Crystal; Space group; Case; Functional; Bond distance r_Y–O (bond with the largest elongation, shear strain 0%) [Å]; Bond distance r_Y–O (bond with the largest elongation, shear strain 1.4%) [Å]; Bond distance r_Y–O (bond with the largest elongation, shear strain 3.5%) [Å]; Bond distance r_Y–O (bond with the largest elongation, shear strain 7%) [Å]; Bond distance r_Y–O (bond with the largest elongation, shear strain 10.5%) [Å]; Bond distance r_Y–O (bond with the largest elongation, shear strain 14%) [Å]
Y2O3; Ia-3; bixbyite-type structure, in shear on (011) along [100], other stresses relaxed; r2SCAN; 2.336; 2.347; 2.364; 2.398; 2.439; 2.487